Calculated properties

compound & case & functional & remark & mean reaction energy per molecule [eV] & reaction energy of putting back the most weakly held molecule [eV] \\
\hline
bare Mo(110) & full inhibitor layer of benzenethiol (bound by PhSH → C6H5* + S* + ½ H2), 1.54 nm² cell, 2.0 molecules per nm² & optB88-vdW//r²SCAN+rVV10 & r2SCAN+rVV10 missed its lab check on layers' densities and losses; the first product reacted further; this form may be reached only by further steps & -4.80 & -4.24 \\
amorphous SiO2 with 4.1 OH per nm² & full inhibitor layer of butylphosphonic acid (bound by BuPO3H2 + OH* → PC4H10O3* + H2O), 1.45 nm² cell, 3.4 molecules per nm² & optB88-vdW//r²SCAN+rVV10 & r2SCAN+rVV10 missed its lab check on layers' densities and losses; one patch of a glass that a learned potential made; the reference surface relaxed to a lower form; the slab has a lower form & -0.87 & -0.92 \\